r2SCAN+rVV10 gives the etch step (*Si)2SiBr2 + H2O(g) → (*Si)SiBr2(OH) + *SiH (H2O breaking the Si-Si back bond; once the site has reacted with 1 Br2) on Si(100)-(2×1), with one Br on each dimer atom (1.18 nm² cell) (remark: includes the strain of a crowded layer; one ligand starts as a bridge to another atom; other bonds change too) a newly formed Si–O bond distance in the product state of 1.63 Å and a newly formed Si–H bond distance in the product state of 1.48 Å.